DFT results

## 4H-SiC in P63mc, Mg on C's site, 4H polytype, quasi-cubic (k) C site, charge +2, 2 unpaired electrons, Mg relaxed off the site
r2SCAN results
Mg displacement from the ideal lattice site: 0.75 Å

## zinc-blende GeSi in F-43m, Mg on Si's site, ordered model, charge -2
r2SCAN results
Mg displacement from the ideal lattice site: 0.00 Å

## zincblende aluminum monophosphide in F-43m, No. 216, Mg-for-Al substitution, charge -1
r2SCAN results
Mg displacement from the ideal lattice site: 0.00 Å